Calculated properties

According to r2SCAN+rVV10, C10H16ClN2S4Sb (P-1) has an effective mass of electrons of 2.50 m0. According to r2SCAN+U, LiCrGe2O6 (P21/c) has an effective mass of electrons of 2.90 m0.